{"formula": "SnGe11", "sg": "P-4m2", "case": "point defect P_Ge (site 1 of 6), 1-in-44 replacement", "xc": "GGA-PBEsol", "calculated energy separation between the highest filled and lowest empty states [eV]": 0.000}
{"formula": "Al2Ir2La", "sg": "P4/nmm", "case": "(100) face, 10.7 Å slab", "xc": "HSE", "vacuum work function [eV]": 3.86}